Nb2TaC2 (R-3m)
functional: DFT-r2SCAN
E_surf for the lowest-energy termination of the most easily formed face in the C-rich limit: 2.12 J/m2
Φ (lowest-energy face, lowest-energy termination, C-rich limit): 4.05 eV

α-Sn(311) (Fd-3m)
functional: r2SCAN+rVV10
electron work function: 4.22 eV
observed: Sn (I41/amd): work function = 4.4 eV (W0 in W = W0 + alpha T, extrapolated to 0 K, thermionic emission)

LuCrB4 (Cmmm), (221) surface, no spin
functional: r2SCAN+rVV10
electron work function: 4.33 eV

OsSn7Zn8Cu8Ag8Se32 (I-4)
functional: r2SCAN+rVV10
bulk elastic modulus: 63 GPa

In3Bi2O8 (C2/m)
functional: DFT-r2SCAN
remark: the magnetic order is undecided
total magnetic moment per atom: 0.05 Bohr magnetons per atom

BaPbB2O6 (R-3)
functional: DFT-HSE06
ΔHf: -2.19 eV per atom

K5Se3 (I4/m)
functional: r2SCAN+rVV10
ΔHf: -1.26 eV per atom

ScBi3S6 (R-3)
functional: r2SCAN+rVV10
m*_DOS,e: 0.85 m0
hole density-of-states effective mass: 5.04 m0
smallest splitting between the lowest and next conduction bands near the conduction band minimum: 0.26 eV
lightest principal electron mass: 0.54 m0
heaviest principal electron mass: 0.63 m0
energy of the lowest opposite-spin conduction state above the conduction band minimum: 0.00 eV

PbSb2Te4 (R-3m)
functional: DFT-HSE06
calculated minimum direct band gap: 0.78 eV
calculated band gap including spin-orbit coupling: 0.29 eV
theoretical density: 6.75 g cm⁻³
formation energy with respect to competing phases: 10 meV/atom

AlTaTi2C2(0001) (P63/mmc)
functional: DFT-r2SCAN
surface energy per unit area: 2.19 J/m2

Bi16Al31IrSb16 (C2)
functional: r2SCAN+rVV10
ΔHf: -0.07 eV per atom

KCdZn2B2O6F (P-31c)
functional: derived from HSE06, and from the study of self-trapping (r2SCAN, with the carrier's self-interaction removed)
calculated band gap Eg less the depth of the STH state: 2.98 eV

BiHoSe3 (Pnma)
functional: r2SCAN+rVV10
elastic shear modulus: 17 GPa
modulus of elasticity in tension: 46 GPa

Zn2PtPd6 (P42/mnm)
functional: DFT-r2SCAN
remark: the magnetic order is undecided
total magnetic moment per atom: 0.07 Bohr magnetons per atom

defect chalcopyrite Ga2ZnSe4, neutral V_Ga defect, Ga-rich
functional: DFT-r2SCAN
formation energy: 3.51 eV

Pd4B(110) (C2/c)
functional: RPBE
surface energy per unit area: 1.18 J/m2